PBEsol run on orthorhombic Sn2S3Se (Imm2), Se-site Br (Br_{Se}), 1 in 4 finished: substitution energy E_sub = -0.48 eV
PET-MAD-S 1.6 (machine-learned potential) run on rhombohedral WSiC2 (R3m), C-site B (B_{C}) (4-fold site), 1 in 14 finished: substitution energy E_sub = 0.76 eV
WC run on orthorhombic GaAlPAs (Pmm2), Al-site Zn (Zn_{Al}), 1 in 8 (remark: doubtful: it includes the strain energy of another functional's geometry) finished: substitution energy E_sub = 1.18 eV
MACE-MPA-0 (machine-learned potential) run on rhombohedral Hf2Zr2CN3 (R3m), N-site S (S_{N}) (next to 3 Hf and 3 Zr), 1 in 12 finished: substitution energy E_sub = 2.29 eV
MACE-MPA-0 (machine-learned potential) run on chalcopyrite MgSnAs2 (I-42d), Sn-site Ga (Ga_{Sn}), 1 in 8 finished: substitution energy E_sub = -0.41 eV
r2SCAN run on monoclinic InGaAlAs3 (Cm), Ga-site Sn (Sn_{Ga}) (site 2 of 2), 1 in 6 finished: substitution energy E_sub = 1.57 eV
PBE run on MgCdZnO3 (P3m1), N substituting for O (site 5 of 6), 1 in 18 (remark: doubtful: it includes the strain energy of another functional's geometry) finished: substitution energy E_sub = 4.61 eV
MACE-MPA-0 (machine-learned potential) run on monoclinic LiH2N (C2), Li-site Cd (Cd_{Li}) (4-fold site), 1 in 8 finished: substitution energy E_sub = 1.95 eV
r2SCAN run on orthorhombic MgZnO2 (Pmc21), Mg-site Ag (Ag_{Mg}), 1 in 8 finished: substitution energy E_sub = 6.71 eV
PBEsol run on rhombohedral Cd6SSe5 (R3), Cd-site Cu (Cu_{Cd}) (site 1 of 4), 1 in 12 finished: substitution energy E_sub = 1.52 eV
PBE+D3(BJ) run on orthorhombic InGaP2 (Pmn21), Ga-site Si (Si_{Ga}), under -2.25% of biaxial strain in the (001) plane, 1 in 8 (remark: doubtful: it includes the strain energy of another functional's geometry) finished: substitution energy E_sub = 1.43 eV
r2SCAN run on rhombohedral Ge7Si (R3m), Ge-site As (As_{Ge}) (site 3 of 7), 1 in 28 (remark: doubtful) finished: substitution energy E_sub = 0.51 eV
PBEsol run on tetragonal SiAl2 (I4/mmm), Al-site Zn (Zn_{Al}), 1 in 18 (remark: doubtful: it includes the strain energy of another functional's geometry) finished: substitution energy E_sub = 0.20 eV
PET-OMAD-S (machine-learned potential) run on monoclinic Ga3Al2As4Sb (Cm), Ga-site Pb (Pb_{Ga}) (site 3 of 3), 1 in 9 finished: substitution energy E_sub = 1.38 eV
PET-OMAD-S (machine-learned potential) run on monoclinic AlB4Sb5 (Cm), Sb-site S (S_{Sb}) (site 2 of 5), 1 in 15 finished: substitution energy E_sub = 0.67 eV
PBEsol run on tetragonal MgZnCl4 (P-4m2), Mg-site Au (Au_{Mg}), 1 in 4 (remark: doubtful: it includes the strain energy of another functional's geometry) finished: substitution energy E_sub = 4.95 eV
MACE-MPA-0 (machine-learned potential) run on monoclinic GaB5As6 (Cm), As-site Si (Si_{As}) (site 5 of 6), 1 in 18 finished: substitution energy E_sub = 0.50 eV
PBE run on rhombohedral YSc3AlN5 (R3m), N-site C (C_{N}) (site 1 of 5), 1 in 15 finished: substitution energy E_sub = 3.88 eV
vdW-DF-cx run on monoclinic SnWO5 (Pm), W-site Ta (Ta_{W}) (site 1 of 2), 1 in 4 (remark: doubtful: it includes the strain energy of another functional's geometry) finished: substitution energy E_sub = -1.24 eV
PBEsol run on rhombohedral indium gallium zinc oxide (InGaZnO4) (R3m), Zn-site Bi (Bi_{Zn}), 1 in 4 finished: substitution energy E_sub = 2.56 eV
SevenNet-0 (machine-learned potential) run on D019 WIr3 (P63/mmc), W-site Ta (Ta_{W}), 1 in 6 finished: substitution energy E_sub = -1.10 eV
PBE run on In2GaAl2N5 (R3m), O substituting for N (next to 3 Ga and 1 In), 1 in 15 finished: substitution energy E_sub = -1.61 eV
PET-OMat-S (machine-learned potential) run on trigonal GeSi2 (P3m1), Si-site Ga (Ga_{Si}) (next to 3 Ge and 1 Si), 1 in 16 finished: substitution energy E_sub = 0.33 eV
PBE run on cubic nickel (Ni) (Fm-3m), Ag at a substitutional site (Ag_{Ni}), 1 in 27 finished: substitution energy E_sub = 1.22 eV